Computed values

Q: What does RPBE//r2SCAN+rVV10 give for the reaction CH3* + H* → CH4(g) (recombinative desorption) at two bonded surface atoms (In-CH3 and As-H) on otherwise uncovered (110) surface of GaAs (surface cell area 1.35 nm²) (remark: r2SCAN+rVV10 missed its lab check on barriers; a higher saddle may lie on the way)?
A: The ΔE‡ is 1.52 eV and the reverse activation energy from the adsorbed products is 2.24 eV.

Task: estimate the RPBE//rev-vdW-DF2 result for the reaction 5 Ni(dmap)2(g) + 3 AlI3(g) → Ni5Al3(s) + 5 Hdmap(g) + 5 CH3N(CH3)CH2C(CH3)O(g) + 9/2 I2(g) (Hdmap: 1-dimethylamino-2-propanol, dmap: 1-dimethylamino-2-propoxide) (remark: this method missed its lab check, putting depositions too far uphill).
Answer: ZPE-uncorrected reaction energy (electronic energies only) 1.14 eV, ΔG_rxn (200 °C, each gas at 1 bar) -5.76 eV, ΔG_rxn (300 °C, each gas at 1 bar) -7.10 eV and ΔG_rxn (400 °C, each gas at 1 bar) -8.43 eV

Task: estimate the HSE06 result for the magnesium-nitrogen pair (MgB–NB) in hexagonal BN (at the measured lattice, charge 0, spin 1/2, about C1 symmetry, nucleus: N with 1 N at 1.39 Å and 2 B at 1.45 to 1.47 Å, 1.39 Å from the atom with the most spin).
Answer: ¹⁴N isotropic hyperfine coupling constant 2.46 MHz, ¹⁴N anisotropic hyperfine constant b (A∥ = a + 2b) 4.08 MHz, quadrupolar coupling constant C_Q for nitrogen-14 5.02 MHz, quadrupole asymmetry parameter 0.29, net unpaired spin inside the atomic Voronoi polyhedron 0.064 electrons and N_s↑ − N_s↓ in the atom's PAW sphere 0.001 electrons

Q: What does optB88-vdW on rev-vdW-DF2 geometries give for an ordered monolayer of the carboxylic acid C7H5F9O2 (R-COOH → RCOO* + ½ H2, R = 1H,1H,2H,2H-perfluorohexyl) on adsorbate-free RuAl(110) (Γ = 2.28 molecules nm⁻², 2/cell) (remark: this kind of calculation missed its lab check; r2SCAN+rVV10's magnetism here may be an artefact; such changes were mostly too negative; noisy by about 0.05 eV)?
A: The WF shift vs. uncoated substrate is -0.07 eV.

Q: What does r2SCAN+rVV10 give for one Zn atom adsorbed on θ-TaN(0001) with NH occupying every site of the next N layer (remark: this method missed its lab check on barriers; the program warned about an electronic state; the slab's magnetism may be an artefact; an idealized termination)?
A: The minimum activation energy for surface diffusion by hopping is 0.024 eV.

Task: estimate the r²SCAN result for a Zn atom (bonded to 4 O; 3.83 Å from the defect) at an O vacancy (charge +2; the missing O was bonded to 3 Ga; nearest metals Ga at 1.6 Å, Ga at 2.1 Å, Ga at 2.7 Å, Ga at 2.7 Å and In at 3.2 Å) in a-InGaZnO4 (cooling rate 3 K/ps) (remark: such values missed their lab check; a learned potential made the glass; includes a lasting rearrangement of the glass).
Answer: ⁶⁷Zn quadrupolar coupling constant C_Q 15.2 MHz and η (EFG) 0.65

Q: What does PBEsol on HSE06 geometries give for the tantalum-hydrogen pair (Ta_Hf–H_i) in orthorhombic HfO2 in Pca21 (charge -3, spin 1/2, about C1 symmetry, nucleus: Ta with 1 H at 1.79 Å and 6 O at 2.11 to 2.35 Å, part of the defect and with the most spin) (remark: the electron may be partly the host's own)?
A: The net unpaired spin inside the atomic Voronoi polyhedron is 0.539 electrons.

Q: What does r2SCAN+rVV10//rev-vdW-DF2 give for NH2NH* on Mo(321) at an acac precoverage of 1.8 nm⁻² (1.67 nm² cell, acac: acetylacetonate) (remark: the same calculation in rev-vdW-DF2 missed its lab check on clean surfaces; the layer has a lower arrangement that the search missed)?
A: The formation energy referenced to gas-phase NH3 and H2 is -0.19 eV.